Computed values

When monoclinic Sr3O2 (space group P21/c) is calculated with DFT-r2SCAN, the average volume per atom is 25.6 Å^3/atom.
We ran DFT-r2SCAN on tetragonal CuBe2GaS4 (space group I-4) and found that its E_f is -0.95 eV/atom.